DFT results

According to r2SCAN+rVV10, P63/mmc Pm(0001) on Imma Ca3GeO(121) (remark: this method failed a lab check: work of separation) has a work of interfacial separation of 1.04 J/m².
At the DFT (r2SCAN) level, Hf3Si2/CdS(000-1) shows an energy per unit interface area of -0.26 J/m².
At the DFT (r2SCAN) level, a crystalline W3Pb/a-HfO2 stack (remark: a learned potential made the glass; this method failed its lab check) shows an EWF of 3.956 eV.
According to a dielectric-dependent hybrid + SOC, the interface of K0.5Ag0.5TaO3 with Ca0.5Pb0.5SnO3 on Ca0.5Pb0.5SnO3(001) has a valence band discontinuity ΔE_v (positive if higher in K0.5Ag0.5TaO3) of -0.503 eV, a calculated bandgap of K0.5Ag0.5TaO3 of 3.566 eV and a calculated bandgap of Ca0.5Pb0.5SnO3 of 3.340 eV.
At the r2SCAN+rVV10 level, rhombohedral SmSI(0001) on tetragonal Ga2AsP(100) [zincblende (110)] shows a work of interfacial separation of 0.21 J/m², a minimum interfacial distance of 3.68 Å and an interfacial dipole of -0.30 eV.
At the r2SCAN+rVV10 level, Pa-3 CuS2(110) on P63mc GaN(11-20) (remark: this method failed a lab check: work of separation) shows a work of interfacial separation of 0.84 J/m².
According to HSE06 + SOC, In0.375Al0.625As0.8125Sb0.1875/Al0.5625Ga0.4375Sb on InAs0.6875P0.3125(001) has a conduction band discontinuity ΔE_c (positive if higher in Al0.5625Ga0.4375Sb) of 0.490 eV, a valence band discontinuity ΔE_v (positive if higher in In0.375Al0.625As0.8125Sb0.1875) of -0.533 eV, a calculated bandgap of In0.375Al0.625As0.8125Sb0.1875 of 1.202 eV and a calculated bandgap of Al0.5625Ga0.4375Sb of 1.158 eV.
At the r2SCAN+rVV10 level, tetragonal FePt(001) on monoclinic As2Te3(201) shows a minimum interfacial distance of 2.33 Å and an interfacial dipole of -0.06 eV.
According to r2SCAN+rVV10 with HSE06 band edges, orthorhombic Sb2S3(100) covered by orthorhombic SrBi2Ta2O9(100) has a valence band discontinuity ΔE_v (positive if higher in SrBi2Ta2O9) of -1.66 eV and a conduction band discontinuity ΔE_c (positive if higher in SrBi2Ta2O9) of 0.29 eV.
As measured, the interface of AlP with GaP (zincblende) has a valence band offset of 0.55 eV (GaP's edge is the higher). According to r2SCAN+rVV10, cubic AlP(100) covered by cubic GaP(100), lattice match 2 has a valence band discontinuity ΔE_v (positive if higher in GaP) of 0.60 eV.
At the HSE06 + SOC level, the interface of Hg0.3125Zn0.6875S0.1875Se0.8125 with ZnCdS (Zn fraction 0.375) on GaAs(001) shows a conduction band discontinuity ΔE_c (positive if higher in Zn0.375Cd0.625S) of 0.269 eV, a valence band discontinuity ΔE_v (positive if higher in Hg0.3125Zn0.6875S0.1875Se0.8125) of 0.785 eV, a calculated bandgap of Hg0.3125Zn0.6875S0.1875Se0.8125 of 1.377 eV and a calculated bandgap of Zn0.375Cd0.625S of 2.430 eV.
According to DFT (r2SCAN), antimony replacing silicon at the interface between PdSi(001) and Si(111) (at a coverage of 1.3 × 10¹⁴ atoms cm⁻²) (remark: the reference site may not be converged; an idealized interface; this method failed its lab check) has an impurity energy at the interface relative to the Si interior of -0.96 eV, a segregation energy from bulk PdSi of -0.81 eV and a transfer energy from bulk Si to bulk PdSi of -0.14 eV.